Computed values

Crystal & Symmetry & System & Theory & Remark & Result \\
\hline
PbSTe & - & two-dimensional (2D) nanosheet, cell parameters taken from SnSTe & GGA-PBEsol & - & density of states within about 0.2 eV of the Fermi level 1.064 states/eV per atom \\
Ti$_{2}$Ta$_{2}$Ir$_{5}$Ni & P4mm & - & r²SCAN & - & density of states within about 0.2 eV of the Fermi level 0.843 states/eV per atom \\
Ru$_{4}$Cu$_{3}$Al$_{3}$ & C2/m & - & LDA & - & density of states within about 0.2 eV of the Fermi level 0.797 states/eV per atom \\
CoNi$_{3}$Ge$_{2}$Si$_{2}$ & Pm & biaxial ε$_{∥}$ = +1.5%, (001) plane & GGA-PBEsol & - & density of states within about 0.2 eV of the Fermi level 0.293 states/eV per atom; energy relative to the unstrained cell 4.851 meV/atom; mean in-plane stress, positive in tension 4.091 GPa \\
La3Ag & P63/mmc & at 1 GPa & GGA-PBEsol & - & density of states within about 0.2 eV of the Fermi level 1.250 states/eV per atom \\
Li2HfCoP2 & P-4m2 & - & GGA-PBE & - & density of states within about 0.2 eV of the Fermi level 0.342 states/eV per atom; spin polarisation near the Fermi level -63.77 %; largest spin moment on one atom 1.069 μB \\
WReS$_{2}$Te$_{2}$ & P$\bar{6}$m2 & - & rev-vdW-DF2 & - & density of states within about 0.2 eV of the Fermi level 0.386 states/eV per atom \\
ordered Ta$_{0.25}$Nb$_{0.75}$W & Cmmm & shear strain of +6.75% between the [001] and [010] directions & AM05 & - & density of states within about 0.2 eV of the Fermi level 0.662 states/eV per atom; energy relative to the unstrained cell 26.81 meV/atom; shear stress 7.600 GPa \\
Ag$_{2}$I$_{3}$ & R$\bar{3}$c & - & PBE+SOC & - & density of states within about 0.2 eV of the Fermi level 1.067 states/eV per atom \\
HfTiGe$_{2}$Si$_{2}$ & F222 & biaxial ε$_{∥}$ = -2.4%, (001) plane & GGA-PBEsol & - & density of states within about 0.2 eV of the Fermi level 0.346 states/eV per atom; energy relative to the unstrained cell 17.49 meV/atom; mean in-plane stress, positive in tension -8.184 GPa \\
Hf$_{2}$TiN$_{3}$ & P$\bar{3}$m1 & - & TPSS & - & density of states within about 0.2 eV of the Fermi level 0.351 states/eV per atom \\
lutetium nickel borocarbide & I4/mmm & - & MS2 & doubtful: the average over energy may be far from the value at the Fermi level itself, and can even change the other way & density of states within about 0.2 eV of the Fermi level 0.484 states/eV per atom \\